DFT results

When Ru(cyclo[CCHCHCHCH]) adsorbed on Ru(0001) precovered with 3.9 N per nm² (1.02 nm² cell) is calculated with rev-vdW-DF2 (remark: the layer rearranges into a higher form than its reference, and a lower one may exist; the search may have missed a lower arrangement of the layer), the net Bader charge on the adsorbate is 0.22 e, the work function change on adsorption is -1.05 eV and the highest harmonic wavenumber of the adsorbate is 3144 cm-1. When electron-induced dipolar dissociation (DD) of an isolated CdF molecule into Cd⁺ and F⁻ is calculated with B2GP-PLYP-D3(BJ)//ωB97X-D3(BJ) (remark: not checked against measurements), the thermochemical threshold energy at 0 K is 7.95 eV. When gaseous GeMe(OH)3 (name: trihydroxy(methyl)germane) is calculated with binary-encounter-Bethe (BEB) theory on Hartree-Fock orbitals with an ωB97M-V threshold (remark: not checked against measurements), the total electron-impact ionization cross section at 100 eV is 10.5 Å², the total electron-impact ionization cross section at 200 eV is 8.80 Å², the total electron-impact ionization cross section at 500 eV is 5.38 Å² and the total electron-impact ionization cross section at 1000 eV is 3.32 Å². We ran rev-vdW-DF2 on an ordered monolayer of the phosphonic acid C12H27O3P (R-PO(OH)2 → RPO3* + H2, R = dodecyl) on clean copper (100) surface (5.26 molecules per nm², 2 per cell) and found that its number of gauche bonds in the tails is 0 per cell, its mean number of bonds to the surface is 4.5 per molecule and its mean bond length from the molecule's O to the surface's Cu is 2.02 Å. When pseudomorphic Ir on bare TiN(100) (1 monolayer) is calculated with r2SCAN+rVV10, the work function is 4.78 eV, the shortest distance from the first layer to substrate N is 1.95 Å, the Bader charge per atom of the first layer is -0.30 e, the magnitude of the top layer's Hirshfeld spin moment per atom is 0.00 μB and the top layer's d-band centre relative to the Fermi level is -1.90 eV. When gaseous HfCl2 is calculated with ωB97M-V//PBE0-D3(BJ) (remark: spin-contaminated), the ground-state spin multiplicity is 1. When an O vacancy near the interface of amorphous Al2O3 on amorphous InGaZn4O7 (1.4 Å into the amorphous InGaZn4O7 from interface 2, total charge +1, reaction: H in the O vacancy → the vacancy + H on a nearby anion) is calculated with r2SCAN + harmonic transition-state theory (remark: one path at one site in one model; the products have a lower arrangement; only H's modes are counted; no tunnelling; not checked against measurements), the kinetic isotope effect on the reverse rate, hydrogen over deuterium (at 125 °C) is 5.5 and the kinetic isotope effect on the reverse rate, hydrogen over deuterium (at 400 °C) is 2.8. We ran r2SCAN+rVV10 on the reaction O-H* + Ru(tmm)(CO)3 → O-Ru(CO)3(tmm·H)* (Ru(tmm)(CO)3 = tricarbonyl(trimethylenemethane)ruthenium) at a full inhibitor layer of acetic acid (bound by AcOH + OH* → C2H3O2* + H2O; 3.4 per nm²) on W native oxide, modeled as a-WO3 with 4.1 OH/nm² (1.46 nm² cell) (remark: not checked against measurements; an unconfirmed saddle; one patch of a glass that a learned potential made) and found that its transition-state energy (relative to the separated reactants) is 0.74 eV, its activation barrier (from the adsorbed state) is 1.52 eV and its shift of the transition-state energy by the inhibitor (inhibited less uninhibited surface, each at its best site) is 0.52 eV. We ran ωB97M(2)//PBE0-D3(BJ) on the gas-phase reaction Fe(CO)4(PEt3) → Fe(CO)3(PEt3) + CO (remark: this method missed its lab check; the functionals disagree widely; far from the other functionals; a ground state's spin is unsure) and found that its bond dissociation enthalpy at 298 K is 299.9 kJ/mol. We ran r2SCAN+rVV10 on the reaction MoO2Cl2 → MoO2Cl* + Cl* at a full inhibitor layer of 3-hexyne (bound by hexyne → C6H9* + ½ H2; 3.4 per nm²), less one molecule per cell, on pristine W(110) (1.48 nm² cell) (remark: an unconfirmed saddle) and found that its Bader charge of the reacting Mo atom at the transition state is 1.44 e and its Bader charge of the reacting Cl atom at the transition state is -0.61 e. We ran DFT-r2SCAN on an O atom (bonded to 2 In and 1 Ga; 2.83 Å from the defect) at an O vacancy holding two H (charge +2; as one H on metal and a hydroxyl; the missing O was bonded to 3 In and 1 Ga; nearest metals Ga at 1.9 Å, In at 2.3 Å, In at 2.4 Å, In at 2.6 Å and In at 3.5 Å) in amorphous InGaZnO4 of low density (5.53 g/cm³) (remark: not checked against measurements; a learned potential made the glass; includes a lasting rearrangement of the glass; without the cell's charged background, about 0.2 eV higher per unit of positive charge; with the core hole its sign may differ) and found that its initial-state O 1s binding-energy shift (relative to its element's mean in the defect-free film) is -0.09 eV and its initial-state O 1s binding-energy shift (relative to the same atom without the defect) is 0.14 eV. We ran transition-state theory on ωB97M-V//r2SCAN+rVV10 on the reaction N-WCl4* + NH3 → N-WCl3(NH2)* + HCl (co-reactant's ligand exchange; following N-H* + WCl5 → N-WCl4* + HCl; the grafted W is bonded to one N of the surface; one surface proton has also moved) on β-Si3N4(0001) with 6.0 surface NH2 and 6.0 surface NH species per square nanometre (1.50 nm² cell) (remark: r2SCAN+rVV10 missed its lab check on barriers; the products lie above the transition state) and found that its log10 of the rate of crossing the barrier in s⁻¹ (from the gas at 1 Torr, per free site, 200 °C) is -2.1, its log10 of the rate of crossing the barrier in s⁻¹ (from the gas at 1 Torr, per free site, 300 °C) is -1.4, its log10 of the rate of crossing the barrier in s⁻¹ (from the gas at 1 Torr, per free site, 400 °C) is -1.0, its log10 of the rate constant of crossing the barrier in s⁻¹ (from the adsorbed state, 100 °C) is -4.7, its log10 of the rate constant of crossing the barrier in s⁻¹ (from the adsorbed state, 200 °C) is -1.2 and its log10 of the rate constant of crossing the barrier in s⁻¹ (from the adsorbed state, 300 °C) is 1.1. We ran DFT-r2SCAN on an O atom (bonded to 2 In and 1 Ga at 1.82 to 2.11 Å) in amorphous indium gallium zinc oxide with an atomic ratio of In:Ga:Zn = 4:2:3 (defect-free, quenched sample 2) (remark: such values missed their lab check; a learned potential made the glass) and found that its quadrupole coupling C_Q of ¹⁷O is 4.00 MHz and its field-gradient asymmetry η is 0.56. When a substitutional Cu dopant (CuC) in cubic diamond (carbon) (charge 0, spin 3/2, about Td symmetry, nucleus: C with 3 C at 1.50 Å and 1 Cu at 1.79 Å, 1.79 Å from the atom with the most spin, mean of 4 alike) is calculated with DFT-HSE06, the principal ¹³C hyperfine value (smallest in size) is 8.15 MHz, the principal ¹³C hyperfine value (middle in size) is 8.15 MHz, the principal ¹³C hyperfine value (largest in size) is 55.0 MHz and the core-polarization part of the isotropic ¹³C hyperfine coupling is -18.6 MHz. When gaseous MoClBr4 (name: tetrabromochloromolybdenum) is calculated with binary-encounter-Bethe (BEB) theory on Hartree-Fock orbitals with an ωB97M-V threshold (remark: not checked against measurements; its ionization threshold is unsure; Hartree-Fock's electronic state may differ from DFT's), the total electron-impact ionization cross section at 10 eV is 0.0723 Å², the total electron-impact ionization cross section at 12 eV is 0.705 Å², the total electron-impact ionization cross section at 15 eV is 3.57 Å², the total electron-impact ionization cross section at 20 eV is 9.27 Å², the total electron-impact ionization cross section at 30 eV is 16.2 Å² and the total electron-impact ionization cross section at 50 eV is 21.2 Å². When the band of the O-H stretch of hydrogen-bonded OH bonded to Si (the higher in wavenumber of 2 such; one mode per cell) at the reacting site after the step O-H* + SiH3(NiPr2) → O-SiH3* + HNiPr2 on amorphous SiO2 with a surface OH density of 4.1 nm⁻² (1.5 nm² cell) is calculated with rev-vdW-DF2 (remark: such values missed their lab check in r2SCAN+rVV10; one small patch, and a learned potential made the glass; the product may have lower forms), the harmonic wavenumber is 3429 cm-1. When a Zn atom (bonded to 4 O at 1.88 to 2.05 Å) in amorphous indium zinc oxide with an atomic In:Zn ratio of 2:1 (defect-free, quenched sample 1) is calculated with DFT-r2SCAN (remark: such values missed their lab check; a learned potential made the glass; the sign means little, as η is near 1), the quadrupole coupling C_Q of ⁶⁷Zn is 20.6 MHz and the field-gradient asymmetry η is 0.95. When P-doped wurtzite Al0.75Sc0.25N (8.33% anion substitution) (stress-free, one quasi-random Al36Sc12P4N44 cell, single domain) is calculated with DFT-PBEsol (remark: the same calculation in r2SCAN+rVV10 missed its lab check), the piezoelectric constant d33 is 16.0 pm/V, the piezoelectric constant d31 is -5.5 pm/V, the piezoelectric constant d15 is -2.5 pm/V and the piezoelectric constant d33,f of a clamped film (along c) is 10.57 pm/V. We ran r2SCAN-D4/SMD//B3LYP-D4 with 12 explicit outer waters on the formation of [Ni(C2H3N)(H2O)5]²⁺ from [Ni(H2O)6]²⁺ and C2H3N in aqueous solution with release of H2O (ligand, in any protonation state: acetonitrile) (remark: the same calculation in ωB97M-V/SMD missed its lab check; the method's mean absolute error on like measurements is 1.9 log units) and found that its log10 of the binding constant at 25 °C is 5.3. When cubic elemental tantalum (space group Im-3m, no. 229) is calculated with RPBE on rescaled r2SCAN geometries (remark: not checked against measurements), the bulk ballistic conductance per area at 300 K (along [1-21]) is 1.70 ×10¹⁵ S/m². We ran rev-vdW-DF2 on r2SCAN+rVV10 geometries on the reaction Hf-O + HCl → Hf-Cl + H-O of one molecule with one Hf-O bond in amorphous HfSiO4 (at one 1.99 Å bond picked for a low transition state, with the attacked Hf bonded to 5 O, and the leaving O to 1 Si and 1 Hf at an angle of 109° to the bond) (remark: the same calculation in r2SCAN+rVV10 missed its lab check on reaction energies; a learned potential made the glass; other bonds change too; the search is unsure in glasses with a metal; the attacked bond doesn't fully break) and found that its reaction energy (from the free gas and the empty glass, negative if favourable) is -0.71 eV. When rutile TiO2 with 1 Al_Ti and 1 H_i per 8-f.u. cell (lowest arrangement found, (101) film clamped to the lattice of MoO2, space group P1, the ideal rutile cell's axes) is calculated with DFT-PBEsol (remark: not checked against measurements; for one orientation of the dopants), the lattice constant a is 4.711 Å, the lattice constant b is 4.782 Å, the lattice constant c is 2.906 Å, the volume per formula unit is 32.69 Å³ and the largest deviation of a cell angle from 90° is 2.4 degrees. We ran ωB97M-V//ωB97X-D3(BJ) on the gas-phase dissociation Te(vinyl)Cl⁺ → TeCl⁺ + C2H3 (remark: not checked against measurements) and found that its dissociation energy at 0 K is 3.26 eV. When near-interface oxygen vacancy in a-HfO2/a-In3GaZn2O8 (2.8 Å into the amorphous In3GaZn2O8 from interface 2, total charge 0, reaction: the O vacancy + H2 → 2 H on its cations) is calculated with r2SCAN+rVV10 + transition-state theory with a kT/h prefactor (remark: one path at one site in one model; not checked against measurements), the log10 of the zero-point-corrected forward rate per second (at 125 °C) is 6.3, the log10 of the zero-point-corrected forward rate per second (at 400 °C) is 9.2, the log10 of the zero-point-corrected reverse rate per second (at 125 °C) is -1.1 and the log10 of the zero-point-corrected reverse rate per second (at 400 °C) is 4.9.